formula & symmetry & method & result \\
\hline
AlScP & #129 & r²SCAN+rVV10 & crystallographic density Dx 3.32 g/cm^3; formation energy ΔEcp relative to the most competing phases 227 meV/atom; cohesive energy Ec 4.75 eV per atom; N(EF) 0.32 per eV per atom \\
SmTc2Si2 & I4/mmm & r2SCAN & crystallographic density Dx 7.65 g/cm^3; formation energy ΔEcp relative to the most competing phases 33 meV/atom; N(EF) 0.86 per eV per atom \\
V₂P & #189 & r2SCAN & crystallographic density Dx 5.90 g/cm^3; formation energy ΔEcp relative to the most competing phases 25 meV/atom; cohesive energy Ec 5.09 eV per atom; N(EF) 0.35 per eV per atom \\
NbAlPtO₆ & #1 & r2SCAN & crystallographic density Dx 7.31 g/cm^3; formation energy ΔEcp relative to the most competing phases 49 meV/atom; cohesive energy Ec 5.86 eV per atom \\
ordered Sn₀.₇₅Ge₀.₂₅Te & #8 & r²SCAN+rVV10 & crystallographic density Dx 6.33 g/cm^3; formation energy ΔEcp relative to the most competing phases 13 meV/atom; cohesive energy Ec 3.28 eV per atom; N(EF) 0.01 per eV per atom \\
Cu₅K₃Te₄ & #164 & optB86b-vdW & crystallographic density Dx 4.60 g/cm^3 \\
Fe₂CdSrO₆ & #155 & r2SCAN & crystallographic density Dx 6.23 g/cm^3; formation energy ΔEcp relative to the most competing phases 37 meV/atom; cohesive energy Ec 4.71 eV per atom; N(EF) 0.07 per eV per atom \\
Mn₂MgTe₃ & #139 & r²SCAN+rVV10 & crystallographic density Dx 5.11 g/cm^3; formation energy ΔEcp relative to the most competing phases 123 meV/atom; cohesive energy Ec 3.31 eV per atom \\
Ca2AgTaO6 & P21/m & r2SCAN & crystallographic density Dx 5.99 g/cm^3; formation energy ΔEcp relative to the most competing phases 62 meV/atom; cohesive energy Ec 5.68 eV per atom \\
PbGaFe₄Y₈Lu₄ & #71 & r2SCAN & crystallographic density Dx 7.00 g/cm^3; cohesive energy Ec 4.32 eV per atom; N(EF) 0.631 per eV per atom \\
V₃Sb₄ & #12 & r²SCAN+rVV10 & crystallographic density Dx 6.77 g/cm^3; cohesive energy Ec 3.89 eV per atom; N(EF) 0.276 per eV per atom \\
Au₅La₃Si₂ & #63 & r2SCAN & crystallographic density Dx 10.44 g/cm^3; formation energy ΔEcp relative to the most competing phases 48 meV/atom; cohesive energy Ec 4.65 eV per atom; N(EF) 0.59 per eV per atom \\